Q: What does GLLB-SC give for GaBN₂ (P3m1)?
A: The effective mass of electrons is 0.47 m₀.

Q: What does PBEsol give for rhombohedral AlLaO3 (R-3c) (on the lattice of AlInO3)?
A: The effective mass of electrons is 0.49 m₀.

Q: What does PBE give for Bi₃ScO₆ (P3m1)?
A: The effective mass of electrons is 0.72 m₀.

Q: What does WC give for calcium dichloride (CaCl₂) (P4₂/mnm)?
A: The effective mass of electrons is 0.92 m₀.